Crystal & Space group & Case & Functional & Remark & Result \\
\hline
non-crystalline Ir$_{65}$N$_{35}$ & - & amorphized by a melt-quench cycle & DFT (PBEsol) & some light atoms bonded to each other; partly a metal with trapped N2 molecules; its elements have begun to separate, so it may depend on the cell's size; not fully relaxed; a learned potential made the glass & typical nearest-neighbor distance r$_{NN}$ among N atoms 2.69 Å; typical nearest-neighbor distance d$_{NN}$ from N sites to Ir atoms 1.91 Å; typical nearest-neighbor distance r$_{NN}$ among Ir atoms 2.58 Å \\
cubic C & No. 227 & Mo$_\text{C}$ & G₀W₀@r2SCAN + r2SCAN relaxation energies & less sure for a partly filled d or f shell; a charge may not be stable; an unsure finite-size correction; the host's gap may be too narrow; not converged with the cell's size; not checked against measurements & (2+/+) CTL above the VBM 0.34 eV \\